First-principles data

Co3Ir4 (I4/mmm) / MACE-MPA-0 (machine-learned potential) (remark: without LO-TO splitting) / top zone-centre optical mode: 227 cm-1
trigonal PbZn₅S₅Se (P3m1) / PET-OMAD-S (machine-learned potential) (remark: without LO-TO splitting) / top zone-centre optical mode: 343 cm-1
orthorhombic PtCuPS₂ (Cmc2₁) / MACE-MPA-0 (machine-learned potential) (remark: without LO-TO splitting) / top zone-centre optical mode: 422 cm-1
orthorhombic CBr₂Se₄ (Pna2₁), under 1 GPa / rVV10 (remark: without LO-TO splitting) / top zone-centre optical mode: 835 cm-1
tetragonal Sc₂Cu₂S₅ (P4₂/m) / DFT (r2SCAN) (remark: without LO-TO splitting) / top zone-centre optical mode: 344 cm-1
monoclinic C₈H₄N₂S₂ (P2₁/c) / r2SCAN+D3(BJ) (remark: without LO-TO splitting) / top zone-centre optical mode: 3225 cm-1
tetragonal Mn₂NiGaN (P4/mmm) / MACE-MPA-0 (machine-learned potential) (remark: without LO-TO splitting) / top zone-centre optical mode: 528 cm-1
TaNbAsO7F (Amm2) / SevenNet-l3i5 (machine-learned potential) (remark: without LO-TO splitting) / top zone-centre optical mode: 739 cm-1
tetragonal Zr₃Ta₃In₂ (I4mm) / DFT (PBEsol) (remark: without LO-TO splitting) / top zone-centre optical mode: 203 cm-1
tetragonal K₅AgO₂Se (P4/mmm) / DFT (PBEsol) (remark: without LO-TO splitting) / top zone-centre optical mode: 545 cm-1
CsCdInCl6 (P312) / optPBE-vdW (remark: without LO-TO splitting) / top zone-centre optical mode: 252 cm-1
cubic TiTaMn₄ (F-43m) / SevenNet-0 (machine-learned potential) (remark: without LO-TO splitting) / top zone-centre optical mode: 286 cm-1